First-principles data

Calculations on Cd substituting for In in Pt7In in Fm-3m (1 in 8) with SG4 (remark: doubtful) yield a ΔE_sub of 0.59 eV.

Calculations on substitutional ruthenium on the vanadium site (site 3 of 4) in SrV₄O₁₀ in P-1 (1-in-8 replacement) with r2SCANh (remark: doubtful) yield a calculated widest DOS gap near the Fermi level EF of 1.839 eV.

Calculations on the (11-20) surface of CsO3Br in R3m (9.7 Å film) with MS1 yield a calculated band gap of 5.11 eV.

Calculations on substitutional arsenic on the iridium site in IrAl₃ in P6₃/mmc (with 25% arsenic) with DFT (LDA) yield an average DOS within approximately ±0.4 eV of the Fermi level of 0.263 states/eV per atom.

With DFT-PBEsol, we obtain for the (10-10) surface of Sc4Rh2CoPd in R-3m (3.9 Å film) an average DOS within approximately ±0.2 eV of the Fermi level of 0.797 states/eV per atom.

Calculations on a Nb₆CP₂(110) slab in C2/m (thickness t = 12.7 Å) with DFT-r2SCAN yield a calculated band gap of 0.00 eV.

With DFT-PBEsol, we obtain for substitutional platinum on the vanadium site in VIr₃ in Pm-3m (1-in-8 replacement) an average DOS within approximately ±0.4 eV of the Fermi level of 0.731 states/eV per atom.

Calculations on a 2D slab of Cu₂SnCl₆ in R-3 (2L) with rVV10 yield a cleavage energy Ecl of 0.31 J m⁻².

Calculations on the (10-10) surface of Mg4Rh2Ag3 in P-3m1 (3.8 Å film) with PBEsol+DMFT yield a largest paramagnetic-state d-shell local moment at long times of 0.039 μ_B, a maximum equal-time d-shell moment of 0.888 μ_B and a quasiparticle mass enhancement factor m*/mb of 1.039.

Calculations on P substituting for S (site 2 of 2) in Ga3Se2S in P3m1 (1 in 6) with HSE06+D3(BJ) yield a calculated widest DOS gap near the Fermi level EF of 1.356 eV, a calculated E_gap (HOMO-LUMO) of 0.000 eV and a largest atomic spin magnetic moment of 0.228 μ_B.

With Stillinger-Weber (force field), we obtain for Hg₂Zn₇CdS₄Se₆ in Cm a V/N of 23.0 A^3/atom.

With DFT-HSE06, we obtain for a ZrAuGa(11-20) slab in P6₃mc (thickness t = 8.7 Å) an average DOS within approximately ±0.2 eV of the Fermi level of 0.566 states/eV per atom.

With DFT-HSE06, we obtain for a SrMgLaIn(110) slab in F-43m (thickness t = 5.6 Å) (remark: doubtful: it includes the strain energy of another functional's geometry) a surface formation energy of 0.57 J m⁻².

Calculations on a neutral Al-on-Y antisite in Y3IrPd2Al3 in P31m (27-atom cell) with DFT-r2SCAN yield an average outward displacement of the defect's nearest neighbors of -0.109 Å and a maximum host-atom displacement of 0.311 Å.

With DFT-PBEsol, we obtain for K₂NaZnF₆ in Fm-3m a calculated band gap of 0.00 eV.

With DFT-r2SCAN, we obtain for Sc₂Rh₄ZnSn in R-3m an average DOS within approximately ±0.2 eV of the Fermi level of 0.176 states/eV per atom.

With r2SCAN+rVV10, we obtain for a neutral chromium vacancy in CrRh₇ in Fm-3m (32 atoms/cell) an average DOS within approximately ±0.4 eV of the Fermi level of 1.088 states/eV per atom, a spin polarisation of the electronic states near the Fermi level of 15.96 % and a largest atomic spin magnetic moment of 2.848 μ_B.

Calculations on a FrYO₂(11-20) slab in P6₃/mmc (thickness t = 8.9 Å) with HISS yield a calculated band gap of 2.94 eV.

Calculations on a Sc₂Ge₂Se₅(010) slab in Cm (thickness t = 5.5 Å) with DFT-HSE06 yield a calculated minimum direct band gap of 2.518 eV.

Calculations on WSi₅C₅N in P1 (close dopant pair) with HISS (remark: doubtful: it includes the strain energy of another functional's geometry) yield a pair association energy (negative favors association) of 0.070 eV.

With DFT-PBEsol, we obtain for IrCo in R3m (remark: not the ground state) an a-axis lattice constant of 2.635 Å and a c-axis length of 49.80 Å.

With DFT-PBEsol, we obtain for a neutral phosphorus vacancy (site 2 of 2) in Ga₂Al₃P₂Sb₃ in R3m (40 atoms/cell) (remark: doubtful) a total magnetic moment per cell of 0.173 μ_B and a largest atomic spin magnetic moment of 0.015 μ_B.

With DFT-r2SCAN, we obtain for substitutional phosphorus on the indium site in TlSe-type In₀.₅Ga₀.₅Te in I4/mcm (1-in-8 replacement) a total magnetic moment per cell of 1.999 μ_B and a largest atomic spin magnetic moment of 0.683 μ_B.

Calculations on BaLaGe₂ in Cmcm with DFT-PBEsol yield a V/N of 28.9 A^3/atom.

With DFT-PBEsol, we obtain for the (100) surface of LaIr2Ge2 in P4/nmm (6.4 Å film) an average DOS within approximately ±0.2 eV of the Fermi level of 0.543 states/eV per atom.

With AM05, we obtain for Ca substituting for Y (site 1 of 2) in LaY2Sc3O9 in P1 (1 in 4) (remark: doubtful: it includes the strain energy of another functional's geometry) a ΔE_sub of 3.55 eV.

Calculations on NaHf2ZrO6 in Cm with SevenNet-0 (machine-learned potential) yield a B0 of 77 GPa.

Calculations on a Cs₃AuGe₄(100) slab in Pmmn (thickness t = 10.7 Å) with DFT-r2SCAN yield a calculated band gap of 0.40 eV.

In experiments on bulk CdSe (phase not stated), the band gap is 1.74 eV (bulk, direct). With HISS, we obtain for the (100) surface of CdSe in Pmmn (4.3 Å film) a calculated band gap of 3.13 eV.

With DFT-HSE06, we obtain for Ba2SrIn3Sn3H3 in R3 an E_f of -0.50 eV atom⁻¹.

Calculations on tetragonal SiS₂ with DFT-HSE06 yield a calculated widest DOS gap near the Fermi level EF of 4.246 eV and a calculated E_gap (HOMO-LUMO) of 4.246 eV.

With optB86b-vdW, we obtain for substitutional lead on the aluminum site (site 1 of 2) in montebrasite (LiHAlPO₅) (1-in-4 replacement) (remark: doubtful: it includes the strain energy of another functional's geometry) a ΔE_sub of 7.64 eV.